Crystal & Case & Method & Remark & Spin-spin contribution to the zero-field splitting D [MHz] & Spin-spin ZFS parameter abs(E$_{SS}$) [MHz] \\
\hline
zinc-blende SiC & N$_{\mathrm{C}}$-Vac$_{\mathrm{Si}}$ complex, 3C, charge state 0, S = 3/2, approx. C_3v symmetry & PBEsol on HSE06 geometries & such values missed their lab check; a state with opposed spins is lower; not HSE06's ground state; not corrected for spin contamination & 1011 & 0.00 \\